First-principles data

PBEsol ΔSCF estimate, scaled to measurement predicts that YOBr (P4/nmm, no. 129) has an estimated lowest 4f→5d absorption energy of Ce³⁺ of 3.47 eV.